O6Ru2Sr in P-31m by HSE06, on the structure from r2SCAN → electronic permittivity 6.36
FeNbO4 in P-421m by HSE06, on the structure from r2SCAN+U → electronic permittivity 5.72
CuP3Si2 in Cc by r²SCAN → electronic permittivity 12.68, lowest optical vibration at Γ 95 cm⁻¹, highest vibration at Γ, with the longitudinal shift 535 cm⁻¹, mean frequency of the polar vibrations 317 cm⁻¹
LiMoNbO6 in Pbcn by r2SCANh → electronic permittivity 4.56, lowest optical vibration at Γ -69 cm⁻¹, highest vibration at Γ, with the longitudinal shift 996 cm⁻¹